First-principles data

We ran BLYP on NbInO4 (space group #13) and found that its E_form is -2.32 eV per atom.
When EuBa2SbO6 (space group #225) (on the r2SCAN+rVV10 structure) is calculated with hybrid DFT (HSE06) (remark: on the structure from r²SCAN+rVV10), the electronic contribution to the dielectric constant is 3.89.
We ran optB86b-vdW on SrMn2As2 (space group P-3m1) and found that its E_form is -0.58 eV per atom.
When wurtzite-stannite ZnCu2SiS4 is calculated with hybrid DFT (HSE06), the computed minimum direct band gap is 2.64 eV. In experiments on it, the smallest direct gap is 3.48 eV (wurtz-stannite, single crystal, E parallel to c, extrapolated to 0 K, piezoreflectance).